Formula	System	Functional	Remark	Fermi level, counted upwards from the conduction band minimum, at which the ion takes two electrons and parts into a neutral O vacancy and a distant ion (charge +1) [eV]
F occupying the oxygen site in amorphous 1:4:1 In-Ga-Zn oxide	parent site O, CN = 3: Ga (1.91 Å), Zn (1.92 Å), In (2.44 Å)	HSE06 (relaxed in HSE06)	a learned potential made the glass; not checked against measurements; one site in one model	0.36
Cl occupying the oxygen site in amorphous 1:3:2 In-Ga-Zn oxide	parent site O, CN = 3: Ga (1.85 Å), In (2.09 Å), In (2.09 Å)	DFT (r2SCAN)	a learned potential made the glass; not checked against measurements; one site in one model	0.43